Computed values

Q: What does GGA-PBEsol give for W2NbAl5 (space group I4/mmm) (on the lattice of Ti2NbAl5)?
A: The bulk modulus K is 151 GPa.

Q: What does GGA-PBEsol give for orthorhombic Co2N (dicobalt nitride) (space group Pnnm)?
A: The bulk modulus K is 279 GPa.

Task: estimate the HSE result for hexagonal CrNiSb2 (space group P63/mmc) (remark: not the ground state).
Answer: bulk modulus K 74 GPa

Q: What does PET-MAD-S 1.6 (machine-learned potential) give for monoclinic CuPd2La2 (space group C2/m)?
A: The bulk modulus K is 40 GPa.

Task: estimate the PET-OMAD-S (machine-learned potential) result for hexagonal AlTaZr (space group P63/mmc).
Answer: bulk modulus K 129 GPa

Q: What does PET-OMat-S (machine-learned potential) give for orthorhombic NiCoTi2Ge2 (space group Pmc21) (on the lattice of Ti2CoIrGe2)?
A: The bulk modulus K is 123 GPa.

Q: What does EAM (force field) give for Mo2Ni7 (space group C2/m) (remark: doubtful: it relaxed to a cell whose proportions differ from the given one's by over 8%)?
A: The bulk modulus K is 150 GPa.

Q: What does PET-OMAD-S (machine-learned potential) give for tetragonal Pd8Rh (space group I4/mmm)?
A: The bulk modulus K is 208 GPa.

Task: estimate the PET-MAD-S 1.6 (machine-learned potential) result for trigonal ordered Hg0.375Cd0.625S0.875Se0.125 (space group P3m1).
Answer: bulk modulus K 57 GPa

Q: What does PET-OMAD-S (machine-learned potential) give for monoclinic ordered ScP0.25As0.25Sb0.5 (space group P2/m)?
A: The bulk modulus K is 82 GPa.

Q: What does MACE-MPA-0 (machine-learned potential) give for Sr2AuAsO6 (space group C2/m)?
A: The bulk modulus K is 95 GPa.

Q: What does PET-MAD-S 1.6+D3(BJ) (machine-learned potential) give for monoclinic C5H5Br3GaN (space group P21/c)?
A: The bulk modulus K is 9 GPa.